Calculated properties

At the DFT (PBEsol) level, the band of the rock of NH2 bonded to Si (one mode per cell) at the reacting site before the step N-HfCl3* + N2H4 → N-HfCl2(NHNH2)* + HCl (earlier: HfCl4 binds at N-H and loses Cl as HCl) on β-Si<sub>3</sub>N<sub>4</sub>(0001) with 6.0 NH<sub>2</sub>/nm² and 6.0 NH/nm² (1.5 nm² surface cell) (remark: not checked against measurements; less sure, as it couples to atoms that were held) shows an IR band intensity per simulation cell (electric field along the surface normal) of 59 km/mol.
According to DD-RSH-CAM, an interstitial W atom in ζ-niobia (remark: a lower state may be missing; spin-orbit coupling matters here, and is left out; less sure for a partly filled d or f shell; a charge may not be stable; this method missed its lab check) has a (2+/+) defect level above the top of the valence band of 4.09 eV, a (2+/+) defect level below the bottom of the conduction band of 0.72 eV, a (+/0) defect level above the top of the valence band of 4.11 eV and a (+/0) defect level below the bottom of the conduction band of 0.71 eV.
At the ωB97M-V//ωB97X-D3(BJ) level, gaseous SbCl2(OtBu) (name: (tert-butoxo)dichloroantimony) (remark: the ion is at best metastable) shows an energy of the relaxed cation relative to the cation at the neutral geometry of -0.71 eV.
According to r2SCAN+rVV10//rev-vdW-DF2, the RuHCl3 + H → RuCl3 + H2 reaction with all species adsorbed on Al/Ru-terminated RuAl(110) (remark: the same calculation in rev-vdW-DF2 missed its lab check; the path's real top is probably higher; probably too high; only an estimate, as no saddle converged; the slab's lower magnetic state isn't used) has a reaction barrier referenced to the separately adsorbed reactants of 0.89 eV.
At the DFT (r2SCAN) level, amorphous Ni<sub>50</sub>Ta<sub>50</sub> with one Ta atom replaced by Ag (averaged over sites) (remark: not checked against measurements; a learned potential made the glass; only 2 sites gave a value) shows a substitutional defect formation energy (bulk Ag and bulk Ta reservoirs) of 0.91 eV.
At the DD-PBE0 on HSE06 geometries level, the As-Ga pair (As<sub>Si</sub>–Ga<sub>Si</sub>) in alpha-quartz silicon dioxide (P3<sub>2</sub>21, trigonal) (charge -1, spin 1/2, about C1 symmetry, nucleus: Ga with 4 O at 1.80 to 1.82 Å, part of the defect, 3.25 Å from the atom with the most spin) (remark: this charge is never the stable one) shows a ⁶⁹Ga quadrupolar coupling constant C<sub>Q</sub> of 6.95 MHz and a net spin within the atom's Voronoi cell of 0.006 electrons.
According to HISS, the W_Hf substitutional defect near the interface of amorphous HfO<sub>2</sub> on 1L WS<sub>2</sub> (d = 2.2 Å from interface 1 into a-HfO<sub>2</sub>, local coordination 7 × O) (remark: one site in one model; a metastable level in HSE06; the defect moves or rebonds away from this site; the same calculation in HSE06 missed its lab check) has an E<sub>t</sub> − E<sub>V</sub> (0/-1, ML WS<sub>2</sub>) of 1.90 eV.
According to rev-vdW-DF2, an ordered monolayer of the carboxylic acid C13H23F3O2 (R-COOH → RCOO* + ½ H2, R = 12,12,12-trifluorododecyl) on clean TiN(100) (3.2 × 10¹⁴ molecules/cm², 2 per cell) (remark: not checked against measurements) has a grafting energy per molecule from the vapour onto the ungrafted surface (favourable when negative) of -3.14 eV, a monolayer formation energy per unit area from the uncoated surface and the gas (negative if favourable) of -10.0 eV/nm² and a WF of the uncoated surface of 3.18 eV.
According to LAK on r2SCAN geometries, an In atom (bonded to 6 O; to 5 O without the defect; 2.56 Å from the defect) at interstitial H (charge +1; as a hydroxyl; nearest metals In at 2.6 Å, Zn at 2.6 Å, In at 2.7 Å, In at 2.7 Å and In at 3.0 Å) in a-In-Zn-O (cation ratio In:Zn = 2:1) (remark: such values missed their lab check, which had only other elements; a learned potential made the glass; includes a lasting rearrangement of the glass) has an indium-115 quadrupolar coupling C_Q of 160 MHz.
According to DFT (r2SCAN), a Si dangling bond with N_2O back-bonds and its Si swapped for P, in the interface region of Si<sub>2</sub>N<sub>2</sub>O on a Si(001) substrate (z = 3.5 Å into amorphous Si<sub>2</sub>N<sub>2</sub>O, with z = 0 at interface 1) (remark: one site in one model; shallow levels aren't counted) has a stable defect charge state q from VBM to CBM of Si of 0.00 e.
At the DFT (r2SCAN) level, an O atom (bonded to 3 In and 1 Ga; 2.57 Å from the defect) at an O vacancy (charge +2; the missing O was bonded to 2 In and 2 Ga; nearest metals In at 2.1 Å, Ga at 2.2 Å, In at 2.2 Å, Ga at 2.5 Å and Ga at 3.7 Å) in a-In-Ga-O (cation ratio In:Ga = 2:1) (remark: such values missed their lab check; a learned potential made the glass) shows a ¹⁷O quadrupole coupling constant (C_Q) of 2.84 MHz and an electric field gradient asymmetry parameter of 0.58.
At the r2SCAN+rVV10 level, a slab model of the orthorhombic Pca21 HfO<sub>2</sub> (001) surface (free-standing, 6 cation layers) (polar axis c, each side gains 4 H<sub>2</sub>O for every 26 Å² cell, face names follow the film's polarization when cut) (remark: not checked against measurements; the film left that phase as it relaxed, and what it became depends on the search) shows a magnitude of the excess shear stress per face along the 5.01 Å cell edge of 0.21 N/m.
According to rev-vdW-DF2//r2SCAN+rVV10, the removal of one surface atom as IrCl3(g) on Cl-covered Ir(100) at a coverage of 10.2 Cl atoms/nm², starting from the clean surface (1.18 nm² supercell) (remark: not checked against measurements; an upper bound) has a removal energy at the easiest site found, with any ligands taken from the surface of 4.41 eV.
According to ωB97M-V/SMD//B3LYP-D4, the intermediate in aqueous HF<sub>2</sub>⁻ etching of the Si-N bond of Si(OH)<sub>3</sub>-NHSi(NH<sub>2</sub>)<sub>3</sub>, a silicon nitride cluster model (3 further explicit waters, etchant at 1 mol/L, associative path; at this point: adduct) has a Si-N Wiberg bond order (bond to the leaving group) of 0.41, an intrinsic atomic orbital (IAO) charge on the Si center of 1.89 e, an IAO charge on the leaving N of -0.95 e and a WBI(Si–F, new bond) of 0.50.
At the harmonic transition-state theory on r2SCAN+rVV10//rev-vdW-DF2 level, the decomposition of surface-bound SiF<sub>3</sub>CH<sub>3</sub> to surface-bound SiF<sub>2</sub>CH<sub>3</sub> and F on Si-terminated ZrSi<sub>2</sub>(021) (c < a < b) (remark: the same calculation in rev-vdW-DF2 missed its lab check on barriers; DFT didn't follow the whole path) shows a log10 of the forward rate constant in s⁻¹ at 200 °C of 7.1, a log10 of the forward rate constant in s⁻¹ at 300 °C of 7.9, a log10 of the forward rate constant in s⁻¹ at 400 °C of 8.4, a base-10 logarithm of the per-site reverse rate constant in s⁻¹ at 300 °C and unit coverages of 1.8 and a log10 of the reactive sticking probability at 300 °C of -5.1.
At the DFT (r2SCAN) level, an interstitial F atom in niobium diboride (P6/mmm, hexagonal) (lowest-energy site, F coordinated by 1 B, relative to gas-phase F<sub>2</sub>) (remark: not checked against measurements; the real crystal is probably full of vacancies, unlike this ideal one) shows an E<sub>sol</sub> (no ZPE) of 3.29 eV and a ZPE-corrected solution energy of 3.35 eV.
According to a mean-field microkinetic model on RPBE//rev-vdW-DF2 (worse than guessing on published processes), thermal ALD of CuAl on Al/Cu-terminated η2-CuAl(001) (axes b < c < a) from Cu(P(CH3)3)Cp, then Al(CH3)3 (doses: 10 Pa for 2 s then 100 Pa for 10 s, with 5 s purges) (remark: this model missed its lab check; the precursor already loosens a ligand as it lands; the model has no sink for the precursor's carbon, so any that stays limits growth; saturation is unsure, as dense layers rebuild the surface; growth, off the film's composition, with solid C favoured; the amount may depend on the film's assumed reach; the co-reactant alone keeps depositing its own metal) has a net Al growth per cycle at 400 °C of 30 atoms/nm² and a net Cu growth per cycle at 400 °C of 12 atoms/nm².
According to hybrid DFT (HSE06), an As dangling bond (backed by one As, one Ga and one In) with added OH near the interface of Al<sub>2</sub>O<sub>3</sub> on As-terminated In<sub>0.5</sub>Ga<sub>0.5</sub>As(001) (in In<sub>0.5</sub>Ga<sub>0.5</sub>As, 1.3 Å from the lower As-terminated In<sub>0.5</sub>Ga<sub>0.5</sub>As(001)/Al<sub>2</sub>O<sub>3</sub> interface (no. 2)) (remark: one site in one model; one charge is only metastable; a lower structure may be missing; the passivant doesn't stay bonded at the defect; the defect moves or rebonds away from this site; its depth differs with its charge; this method missed its lab check) has a -1/-2 CTL relative to the In<sub>0.5</sub>Ga<sub>0.5</sub>As VBM of -0.24 eV.
At the r2SCAN+rVV10 level, the reaction SiH3* → SiH2* + H* (decomposition of an adsorbed fragment; the group's H moves to a surface Si atom that is three or more bonds from its site) at the two atoms of one dimer (Si-SiH3 and Si-H) on otherwise clean 2×1-reconstructed Si(001) with one C atom at the closest like top site that shares no bond with the site (2.36 nm² supercell) (remark: a bare dimer is flat rather than buckled in some state; a structure isn't fully relaxed; its electronic state is in doubt) shows a ZPE correction to E<sub>a</sub> of -0.11 eV.
According to PBEsol on r2SCAN geometries, Ga_i in a-SiCN:H ([H] = 21 at.%) (0 charge state, average over supercells) (remark: not checked against measurements; the glass is a bond-switching model; the guest binds to a flaw of the glass in some cells; charge or spin leaves the guest in some cells) has a migration barrier over 10 Å from the lowest-energy site of 2.45 eV.
According to r2SCAN+rVV10, the etch step *GaCl + Cl2(g) → *GaCl-Cl + Cl (on 1 P), where Cl is shared with Ga (Cl2 splitting its Cl-Cl bond; once the site has reacted with 1 Cl2) on bare GaP(110) (1.25 nm² cell) (remark: the molecule first splits at other atoms; the saddle covers only a later part of the step; charges from the smooth valence density) has a Bader charge of the reacting Ga atom at the transition state of 1.18 e and a Bader charge of the reacting P atom at the transition state of -0.03 e.
According to r2SCAN with a full core hole, an O atom (neighbours Ga at 1.81 Å (which has 4 O), Ga at 1.82 Å (4 O), Zn at 2.01 Å (5 O)) in non-crystalline InGaZnO<sub>4</sub> formed by cooling at 3 kelvin per picosecond (defect-free, melt-quenched sample 6, broadened by 1 eV, energy scale aligned to the experimental peak of ZnO) (remark: not checked against measurements; a learned potential made the glass) has an O K-edge XAS peak cross-section (1st of 2 peaks) of 1.23 Mb and an O K-edge absorption cross section at the 2nd of 2 peaks of 0.51 Mb.
According to PBEsol at r2SCAN's lattice, an interstitial H atom in hexagonal germanium oxide (charge +1, C1 symmetry, local vibrational mode: the highest of 3, mainly a stretch of O-H) (remark: rough, as the stretch pulls hard on its neighbours) has a wave number within the harmonic approximation of 2866 1/cm.
According to DFT (PBEsol), P segregated to the coincidence interface between Cu(111) and N-terminated wurtzite AlN(000-1) (interfacial solute density of one atom per 0.72 nm², 13:9 surface cells in coincidence at 13.9°, AlN side strained by -2.2% and -2.2%) (remark: the same calculation in r2SCAN missed its lab check; an idealized interface, with no sites tried inside the AlN; the cell's two interfaces act on each other across the thin layer; the fracture surfaces are metastable; the conductor would break within itself first; includes a transfer of charge that parted faces wouldn't have) has a Rice-Wang change in work of separation per solute atom, solute on the AlN fracture surface (negative if embrittling) of -3.93 eV.